Simulation summary

Calculations on interstitially incorporated K in amorphous Ta36Si14N50 (seeded in the largest open-volume sites and relaxed, site-averaged) with r2SCAN (remark: not checked against measurements; a learned potential made the glass; the glass settled further at some sites) yield a solution energy (against bulk K) of 1.22 eV.
Calculations on one triplet O2 molecule in Si40C44H60 model of a-SiC:H at 42 at% H (lowest-energy interstitial site of one cell, centre 2.24 Å from the nearest pristine host atom, shortest contact with the host O···H 2.42 Å) with rev-vdW-DF2 on r²SCAN+rVV10 geometries (remark: not checked against measurements; the glass is a bond-switching model; the search can miss sites where the gas takes an electron or reacts) yield a solution energy (from the free gas, negative if bound) of -0.08 eV.
With PBEsol on r²SCAN geometries, we obtain for Si on the C site (Si_C) in TaC (Fm-3m) (rich conditions defined by equilibrium with the elemental solids or by vacancy formation energies falling to zero, other intermetallic or compound phases disregarded) (remark: not checked against measurements) a solution energy (Ta-rich, Si from bulk Si) of 3.38 eV and a solution energy (C-rich, Si from bulk Si) of 3.81 eV.
With optB86b-vdW on r²SCAN geometries, we obtain for Ru on the N site (Ru_N) in VN (P-6m2) (remark: not checked against measurements) a solution energy (against bulk Ru and N2) of 9.73 eV.
With rev-vdW-DF2 on r²SCAN+rVV10 geometries, we obtain for one CO molecule in a-Si:H with 10 at.% H (H12Si108 model) (lowest-energy interstitial site of one cell, centre 2.21 Å from the nearest pristine host atom, shortest contact with the host C···H 2.39 Å) (remark: not checked against measurements; a learned potential made the glass; for the intact gas, which may also react with the glass) a solution energy (from the free gas, negative if bound) of 0.05 eV.
Calculations on interstitially incorporated Ru in amorphous Si4O5N2 (charge state 0, averaged over the lowest-energy site in each cell) with DD-PBE0 on r²SCAN geometries (remark: not checked against measurements; a learned potential made the glass) yield a solution energy (against a free Ru atom) of -2.41 eV.
Calculations on an O interstitial defect (O_i) in RhAl (Pm-3m) (energetically preferred site, O with 2 neighboring Al, referenced to O2 gas) with RPBE on rescaled r²SCAN geometries (remark: not checked against measurements) yield a solution energy (without zero-point energy) of 0.53 eV and a solution energy (with zero-point energy from r2SCAN) of 0.56 eV.
With r2SCAN, we obtain for an O interstitial defect (O_i) in TiAl3 (I4/mmm) (most stable position, O coordination: 3 Al + 2 Ti, O source: O2(g)) (remark: not checked against measurements) a solution energy (without zero-point energy) of -2.26 eV and a solution energy (with zero-point energy) of -2.24 eV.
With r²SCAN+rVV10 on rescaled r²SCAN geometries, we obtain for a S interstitial defect (S_i) in Rh (Fm-3m) (energetically preferred site, S with 6 neighboring Rh, referenced to S2 gas) (remark: not checked against measurements) a solution energy (without zero-point energy) of 1.23 eV and a solution energy (with zero-point energy from r2SCAN) of 1.30 eV.
With r2SCAN, we obtain for Sn on the W site (Sn_W) in WSi2 (I4/mmm) (rich conditions defined by equilibrium with the elemental solids or by vacancy formation energies falling to zero, other intermetallic or compound phases disregarded) (remark: not checked against measurements; may not be converged with the cell's size) a solution energy (W-rich, Sn from bulk Sn) of 6.39 eV and a solution energy (Si-rich, Sn from bulk Sn) of 5.45 eV.
Calculations on one NH3 molecule in densified amorphous SiO2 network (lowest-energy interstitial site of one cell, centre 2.37 Å from the nearest pristine host atom, shortest contact with the host N···Si 2.05 Å) with PBE0-D3(BJ) on r²SCAN+rVV10 geometries (remark: not checked against measurements; the glass is a bond-switching model) yield a solution energy (from the free gas, negative if bound) of -0.60 eV.
Calculations on one NO molecule in H-free a-SiO_xC_y with 9 at.% C (cell composition Si42C10O64) (lowest-energy interstitial site of one cell, centre 3.12 Å from the nearest pristine host atom, shortest contact with the host N···O 2.96 Å) with r²SCAN on r²SCAN+rVV10 geometries (remark: not checked against measurements; the glass is a bond-switching model; the search can miss sites where the gas takes an electron or reacts) yield a solution energy (from the free gas, negative if bound) of -0.13 eV.
With PBEsol on rescaled r²SCAN geometries, we obtain for N bound to a monovacancy in Pd (Fm-3m) (N coordinated by 5 Pd, vacancy formation energy included, N from NH3 releasing H2) (remark: not checked against measurements; run without spin, though r2SCAN would give the crystal moments) a solution energy (without zero-point energy) of 3.39 eV and a solution energy (with zero-point energy from r2SCAN) of 2.97 eV.
With r2SCAN, we obtain for Fe on the Cu site (Fe_Cu) in CuAl2 (I4/mcm) (remark: not checked against measurements) a solution energy (against bulk Fe and bulk Cu) of 0.27 eV.
Calculations on one Kr atom in amorphous AlN (at one cell's lowest site, centred 2.5 Å from the nearest atom of the undisturbed glass, closest contact Kr to Al 2.61 Å) with r²SCAN+rVV10 (remark: not checked against measurements; a learned potential made the glass) yield a solution energy (from the free gas, negative if bound) of 2.50 eV and a zero-point correction to the solution energy of 0.03 eV.
Calculations on interstitially incorporated Ir in amorphous Ru50Zr50 (seeded in the largest open-volume sites and relaxed, site-averaged) with PBEsol on r²SCAN geometries (remark: not checked against measurements; a learned potential made the glass) yield a solution energy (against bulk Ir) of -0.87 eV and a solution energy at the easiest hop's saddle (against bulk Ir) of 0.35 eV.
Calculations on Ni on the Si site (Ni_Si) in CoSi2 (Fm-3m) (rich conditions defined by equilibrium with the elemental solids or by vacancy formation energies falling to zero, other intermetallic or compound phases disregarded) with PBEsol on r²SCAN geometries (remark: not checked against measurements) yield a solution energy (Co-rich, Ni from bulk Ni) of 0.41 eV and a solution energy (Si-rich, Ni from bulk Ni) of 1.27 eV.
Calculations on one H2 molecule in amorphous Al2SiO5 (at one cell's lowest site, centred 2.56 Å from the nearest atom of the undisturbed glass, closest contact H to O 2.24 Å) with r²SCAN+rVV10 (remark: not checked against measurements; a learned potential made the glass) yield a solution energy (from the free gas, negative if bound) of -0.07 eV and a zero-point correction to the solution energy of 0.10 eV.
With rev-vdW-DF2 on r²SCAN+rVV10 geometries, we obtain for one HF molecule in hydrogenated amorphous carbon (a-C:H, 36 at.% H, C96H54 cell) (lowest-energy interstitial site of one cell, centre 2.75 Å from the nearest pristine host atom, shortest contact with the host H···C 2.04 Å) (remark: not checked against measurements; the glass is a bond-switching model) a solution energy (from the free gas, negative if bound) of -0.54 eV.
With RPBE on rescaled r²SCAN geometries, we obtain for B trapped at a vacancy of Ru in RuSi (Pm-3m) (B next to 2 Si and 4 Ru, host Si displaced off the lattice sites, including the vacancy's formation, B taken from α-rhombohedral B, removed Ru referred to the pure element) (remark: not checked against measurements) a solution energy (without zero-point energy) of 3.73 eV.
Calculations on one Kr atom in amorphous SiOCN network in which 11% of the atoms are hydrogen (simulation cell Si40O40N18C10H14) (lowest-energy interstitial site of one cell, centre 2.85 Å from the nearest pristine host atom, shortest contact with the host Kr···H 2.85 Å) with rev-vdW-DF2 on r²SCAN+rVV10 geometries (remark: not checked against measurements; the glass is a bond-switching model) yield a solution energy (from the free gas, negative if bound) of -0.24 eV.
With r²SCAN+rVV10, we obtain for one Xe atom in BPSG dielectric containing three boron and two phosphorus atoms per 14 silicon atoms (represented by Si28B6P4O75) (lowest-energy interstitial site of one cell, centre 2.97 Å from the nearest pristine host atom, shortest contact with the host Xe···O 3.24 Å) (remark: not checked against measurements; the glass is a bond-switching model) a solution energy (from the free gas, negative if bound) of -0.26 eV and a zero-point correction to the solution energy of 0.01 eV.
Calculations on an interstitial Li atom in sp²-bonded a-BN (+1 charge state, Fermi level at the middle of the gap, averaged over supercells using the most stable site in each) with HSE06 on r²SCAN geometries (remark: not checked against measurements; the glass is a bond-switching model; the glass settled further in some cells) yield a solution energy (against a free Li atom) of -3.43 eV.
With r²SCAN+rVV10 on r²SCAN geometries, we obtain for an extra In atom in amorphous SiO2 (charge +1, Fermi level at mid-gap, mean over cells' lowest sites) (remark: not checked against measurements; a learned potential made the glass) a solution energy (against bulk In) of 0.29 eV and a solution energy (against a free In atom) of -2.35 eV.
With r2SCAN, we obtain for an extra Ru atom in amorphous AlN (charge -1, Fermi level at mid-gap, mean over cells' lowest sites) (remark: not checked against measurements; a learned potential made the glass) a solution energy (against bulk Ru) of 3.21 eV and a solution energy (against a free Ru atom) of -3.07 eV.
With optB86b-vdW on r²SCAN geometries, we obtain for an Au interstitial defect (Au_i) in Ta2N (P-31m) (remark: not checked against measurements) a solution energy (against bulk Au) of 7.08 eV.
With r2SCAN, we obtain for an O interstitial defect (O_i) in TaN (P-62m) (ground-state configuration, O adjacent to 4 Ta and 6 N, for H2O reacting to give dissolved O and free H2) (remark: not checked against measurements) a solution energy (without zero-point energy) of 0.13 eV and a solution energy (with zero-point energy) of -0.05 eV.
Calculations on substitutional Ag (Ag_Ir) in Ir (Fm-3m) with r2SCAN (remark: not checked against measurements) yield a solution energy (against bulk Ag) of 1.56 eV.
With RPBE on r²SCAN geometries, we obtain for interstitially incorporated Ge in amorphous TiN (seeded in the largest open-volume sites and relaxed, site-averaged) (remark: not checked against measurements; a learned potential made the glass; the glass settled further at some sites) a solution energy (against bulk Ge) of 1.44 eV.
With r2SCAN, we obtain for a Co interstitial defect (Co_i) in Ta (P4_2/mnm) (remark: not checked against measurements) a solution energy (against bulk Co) of 1.44 eV.
With PBEsol on rescaled r²SCAN geometries, we obtain for the V_Ti–S complex in TiN (Fm-3m) (S neighboring 2 N, incl. Ti vacancy formation, μ_S from S2(g), μ_Ti from pure Ti) (remark: not checked against measurements) a solution energy (without zero-point energy) of 7.54 eV and a solution energy (with zero-point energy from r2SCAN) of 7.59 eV.
With r2SCAN, we obtain for interstitially incorporated Ru in amorphous Nb2O5 (+3 charge state, Fermi level at the middle of the gap, averaged over supercells using the most stable site in each) (remark: not checked against measurements; a learned potential made the glass; the glass settled further in some cells) a solution energy (against bulk Ru) of -0.30 eV and a solution energy (against a free Ru atom) of -6.58 eV.